DFT results

| crystal | space group | case | method | remark | isotropic ²⁹Si hyperfine coupling a [MHz] | axial ²⁹Si hyperfine coupling b (A∥ = a + 2b) [MHz] |
|---|---|---|---|---|---|---|
| Si-I | - | osmium interstitial, charge -1, spin 1/2, about D2d symmetry, nucleus: Si with 4 Si at 2.30 to 2.35 Å, 4.77 Å from the atom with the most spin, mean of 4 alike | PBEsol on HSE06 geometries | the isotropic part lacks core polarization | 3.59 | 0.15 |
| 4H-SiC | P6$_3$mc | iron substitutional on silicon, 4H polytype, charge -2, spin 2, on the hexagonal site of Si, about Cs symmetry, nucleus: Si with 4 C at 1.81 to 1.91 Å, 3.08 Å from the atom with the most spin | DFT-HSE06 | sensitive to the k-mesh; the isotropic part lacks core polarization | -5.33 | -0.56 |
| α-quartz SiO$_2$ | P3$_2$21 | selenium substitutional on oxygen, charge +1, spin 1/2, about C1 symmetry, nucleus: Si with 3 O at 1.58 to 1.59 Å and 1 Se at 2.28 Å, 2.28 Å from the atom with the most spin, mean of 2 alike | PBEsol on HSE06 geometries | the isotropic part lacks core polarization | 20.4 | 0.54 |
| β-Si$_3$N$_4$ | P6$_3$/m | silicon-on-nitrogen antisite defect, charge +2, spin 1/2, on the N site with 3 Si at a mean 1.73 Å, about C1 symmetry, nucleus: Si with 3 N at 1.69 to 1.72 Å and 1 Si at 2.21 Å, 2.21 Å from the atom with the most spin | r2SCAN on HSE06 geometries | the isotropic part lacks core polarization | -18.3 | -3.77 |